First-principles data

α-cristobalite SiO2(101) slab bearing 4.9 single silanols (≡Si-OH) per square nanometer of surface, band of the antisymmetric Si-C stretch of CH3 bonded to Si (mixed with the skeletal bend at Si bonded to two C, Cl and O; rock of CH3 bonded to Si; one mode per cell) at the reacting site after the step O-H* + SiMe3Cl → O-SiMe2Cl* + CH4, supercell cross-section 1.6 nm² by PBEsol (remark: such values missed their lab check in r2SCAN+rVV10; the product may have lower forms) -> harmonic wavenumber 803 cm-1
otherwise H-saturated Si(110) surface, band of the bend of SiH bonded to three Si (the lower in wavenumber of 2 such; 2 modes per cell) at the reacting site after the step Si2H6(g) → SiH3* + SiH3* (at two bonded surface atoms (bare Ge and bare Ge)), supercell cross-section 1.3 nm² by PBEsol (remark: the product may have lower forms) -> harmonic wavenumber (intensity-weighted mean) 578 cm-1
β-Si3N4(0001) (NH2: 6.0 nm⁻², NH: 6.0 nm⁻²), gain peak (mostly the scissor of NH2 bonded to Mo) in the infrared difference spectrum (after less before, reacting groups only, field normal to the surface, 20 cm-1 line width) of the step N-MoCl4* + NH3 → N-MoCl3(NH2)* + HCl (earlier: MoCl5 binds at N-H and loses Cl as HCl; one surface proton had also moved), supercell cross-section 1.5 nm² by r²SCAN+rVV10 (remark: such values missed their lab check in r2SCAN+rVV10; the product may have lower forms) -> harmonic wavenumber 1515 cm-1
hydroxylated (-111) surface of monoclinic HfO2 with 2.3 terminal OH/nm² and 2.3 bridging OH/nm², band of the bend of OH bonded to two Hf (the 4th highest in wavenumber of 4 such; one mode per cell) at the reacting site after the step O-H* + Hf(OMe)4 → O-Hf(OMe)3* + MeOH, supercell cross-section 1.3 nm² by rev-vdW-DF2 (remark: such values missed their lab check in r2SCAN+rVV10; the product may have lower forms) -> harmonic wavenumber 779 cm-1
monoclinic zirconium dioxide, Si–Ti defect pair (Si(Zr)–Ti(Zr)), charge 0, C1 symmetry, local vibrational mode: the highest of 3, mainly a stretch of O-Si by HSE06 at r²SCAN's lattice (remark: its lab check passed, but had no case like this; the structure may be metastable in r2SCAN) -> harmonic wavenumber 925 cm-1
gallium(III) nitride, Ga-site P (P(Ga)), charge +2, C3v symmetry, local vibrational mode: the highest of 5, 2-fold degenerate by r2SCAN -> harmonic wavenumber 800 cm-1
gaseous BF2Cl⁻, doublet, anion of: chlorodifluoroborane by ωB97X-D3(BJ) (remark: the ion is at best metastable) -> harmonic wavenumber (mode 1 of 6 in ascending order) 283 cm-1, harmonic wavenumber (mode 2 of 6 in ascending order) 313 cm-1, harmonic wavenumber (mode 3 of 6 in ascending order) 507 cm-1, harmonic wavenumber (mode 4 of 6 in ascending order) 580 cm-1, harmonic wavenumber (mode 5 of 6 in ascending order) 962 cm-1, harmonic wavenumber (mode 6 of 6 in ascending order) 1105 cm-1
germanium, substitutional N atom (N(Ge)), at the measured lattice, charge 0, Td symmetry, local vibrational mode: the only one, 3-fold degenerate by PBEsol (remark: the cell may be too small; may depend on the cell's size and k-points) -> harmonic wavenumber 363 cm-1
hydroxylated wurtzite ZnO(10-10), with 3.0 terminal OH, 3.0 bridging OH and 3.0 H2O per nm², band of the rock of OH2 bonded to Zn (mixed with the wag of OH2 bonded to Zn; bend of OH bonded to three Zn; 4 modes per cell), 1.3 nm² cell by PBEsol (remark: such values missed their lab check in r2SCAN+rVV10) -> harmonic wavenumber (intensity-weighted mean) 1071 cm-1
c-indium(III) oxide, C–Ge defect pair (C(O)–Ge(In)), charge +3, C1 symmetry, local vibrational mode: the highest of 4, mainly a stretch of O-C by PBEsol at r²SCAN's lattice (remark: its lab check passed, but had no case like this) -> harmonic wavenumber 1380 cm-1
aluminum nitride, C–H defect pair (C(N)–H(i)), charge 0, Cs symmetry, local vibrational mode: the only one, mainly a stretch of C-H by HSE06 at r²SCAN's lattice -> harmonic wavenumber 3062 cm-1
α-aluminum oxide, O-site N (N(O)), charge +3, C1 symmetry, local vibrational mode: the only one by r2SCAN (remark: its lab check passed, but had no case like this; the structure may be metastable in r2SCAN; may lie within the host's longitudinal optical band) -> harmonic wavenumber 891 cm-1
4H-silicon carbide, C–C defect pair (C(Si)–C(i)), 4H polytype, charge +2, Cs symmetry, local vibrational mode: the 2nd highest of 5 by RPBE at r²SCAN's lattice -> harmonic wavenumber 1171 cm-1
gaseous BFI⁻, singlet, anion of: fluoroiodoboron by ωB97X-D3(BJ) -> harmonic wavenumber (mode 1 of 3 in ascending order) 116 cm-1, harmonic wavenumber (mode 2 of 3 in ascending order) 266 cm-1, harmonic wavenumber (mode 3 of 3 in ascending order) 1271 cm-1